Computed values

PBEsol on r2SCAN+rVV10 geometries gives a free-standing (101) film of 5 cation layers cut from tetragonal (P42/nmc) Hf0.5Zr0.5O2 (indexed on a 3.6 × 3.6 × 5.2 Å cell, Hf and Zr in alternate planes, at +3% biaxial strain, bare) (remark: not checked against measurements; it may have no barrier to the lower form; only metastable) a surface energy γ (mean of both faces, relative to the equally strained crystal) of 1.31 J m-2, a total energy referenced to the zero-strain bulk monoclinic phase (space group P21/c) of 539.7 meV per cation and a vacuum-level shift on going from the negatively to the positively polarised face of -0.10 eV.

r2SCAN+rVV10 predicts that a Pca2_1 HfO2 (111) slab in vacuum (8 cation layers) (spontaneous polarization along c, positive termination takes up 1 OH⁻ and negative termination 1 H⁺, both per 45 Å²) (remark: not checked against measurements) has a surface energy γ (mean of both faces, relative to the crystal and free H2O at 0 K) of 1.28 J m-2, an energy with respect to the bulk monoclinic (P21/c) phase and isolated H2O at 0 K of 269.9 meV per cation, a relative energy of the parent bulk polymorph, referenced to bulk monoclinic P21/c of 44.8 meV per cation and a H2O adsorption energy per pair of charges placed on the faces, relative to the clean slab (negative if exothermic) of -3.346 eV.

LDA on r2SCAN+rVV10 geometries predicts that a free-standing (112) film of 8 cation layers cut from tetragonal (P42/nmc) ZrO2 (indexed on a 3.6 × 3.6 × 5.2 Å cell, at +3% biaxial strain, bare) (remark: not checked against measurements; it may have no barrier to the lower form; only metastable) has a surface energy γ (mean of both faces, relative to the equally strained crystal) of 1.66 J m-2, a total energy referenced to the zero-strain bulk monoclinic phase (space group P21/c) of 643.3 meV per cation and a magnitude of the vacuum-level step across the film of 0.01 eV.